Simulation summary

compound; space group; system; theory; result; measured
Ag₂HgGeSe₄; I4̄, tetragonal; temperature: 300; Boltzmann equation in PET-MAD, on a structure that the potential relaxed and DFT didn't; average fractional linewidth Γ/ω at T = 300 K from the phonon BTE with an ML potential 14.40 %; -
ordered In₀.₅Ga₁.₅O₃; R3, rhombohedral; carriers: electrons; a thermal average over PBEsol's bands (fitted to HSE06's); conduction-band conductivity mass m*_σ based on HSE06 band energies 0.247 m0; -
BaCdOS; P6₃mc, hexagonal; -; r2SCAN; "shear elastic modulus 22 GPa; Young's modulus E 59 GPa"; -
Hf3MoC4; Cmmm; -; r2SCAN; atomic volume 11.8 Å3/atom; -
TiCuSn; P6₃mc, hexagonal; -; r²SCAN+rVV10, from the Fermi surface; mean plasma frequency 2.04 eV; -
wurtzite BeS; -; -; HSE06; "theoretical minimum direct band gap 6.24 eV; density ρ 2.38 g cm⁻³; decomposition energy ΔE_d (compound minus competing phases) 7 meV per atom"; BeS (ZnS type, F-43m): density 2.36 g/cm³
NiRu(BO₃)₂; R3̄, rhombohedral; temperature: 300; r²SCAN+U; "4-phonon to total scattering rate ratio τ_4ph⁻¹/τ_tot⁻¹ for heat-carrying modes (phonon BTE, r2SCAN+U, 300 K) 3.0 %; phonon mean free path at 50% cumulative lattice thermal conductivity at 300 K (BTE, r2SCAN+U) 45.6 nm; Δκ_lat/κ_lat on full isotopic enrichment of every element (r2SCAN+U, 300 K) 2.6 %"; -
MgC₂; P4₂/mnm, tetragonal; -; HSE06; magnetization M 0.00 μB/atom; -